Formula  Symmetry  Theory  Remark  Wavenumber of the lowest-lying optical phonon at the Brillouin zone centre (negative if imaginary) [cm-1]
UAu2  No. 191  DFT (LDA)  not the ground state  70.97